orthorhombic TiWMoCo (space group Imm2), +0.5% [010] uniaxial strain
functional: DFT-PBEsol
maximum distance from W to its first-shell neighbors: 3.120 Å
mean transverse strain ε<sub>trans</sub>: -0.166 %

orthorhombic NbWC<sub>2</sub> (space group Pmm2), +1% [100] uniaxial strain
functional: DFT-r2SCAN
maximum distance from W to its first-shell neighbors: 2.239 Å
mean transverse strain ε<sub>trans</sub>: -0.202 %